According to PBEsol on r2SCAN geometries, Na migration by the vacancy mechanism in Al3Sc (Pm-3m) (on Al's site, paired with a vacancy of Al, rich limits set by the pure elements or spontaneous vacancies, ignoring other compounds) (remark: the same calculation in r2SCAN missed its lab check; diffusion in real samples may be far faster) has an activation energy of diffusion with equilibrium vacancies, Al-rich of 2.56 eV and an activation energy of diffusion with equilibrium vacancies, Sc-rich of 1.93 eV.